First-principles data

1. Si (Fd$\bar{3}$m, #227), Cd dopant on the Si lattice site at the positive (interstitial) Frank partial, Burgers vector 1/3⟨111⟩, line along ⟨110⟩, fault plane (111), core structure: 5/7 ring, with every atom fourfold, one defect per 15.4 Å of line: r2SCAN distance from Cd to its nearest atom (at the core, charge 0) 2.51 Å, Löwdin charge of Cd (at the core, charge 0) 1.18 e, distance of its best site from the core's centre (charge 0) 2.4 Å, excess Voronoi volume of its best site in the clean core (charge 0) 5.0 %